When NiCl(ads) on NiSi2(111) with Si termination is calculated with rev-vdW-DF2, the smallest bond length between Ni of the adsorbate and Si of the surface is 2.21 Å, the shortest bond between an Ni atom of the adsorbate and an Ni atom of the surface is 2.54 Å, the smallest bond length between Cl of the adsorbate and Si of the surface is 2.21 Å and the intra-adsorbate Ni–Cl bond length is 2.49 Å. When Ni(CH3NC(CH3)NCH2)(Me-amd) adsorbed on Ni/Si-terminated NiSi(111) (Me-amd: N,N'-dimethylacetamidinate) is calculated with rev-vdW-DF2, the smallest bond length between Ni of the adsorbate and Si of the surface is 2.19 Å, the shortest bond between an Ni atom of the adsorbate and an Ni atom of the surface is 2.59 Å, the smallest bond length between C of the adsorbate and Si of the surface is 1.94 Å, the smallest bond length between N of the adsorbate and Si of the surface is 1.84 Å, the smallest bond length between N of the adsorbate and Ni of the surface is 2.04 Å and the longest carbon-nitrogen bond length in the adsorbate is 1.47 Å.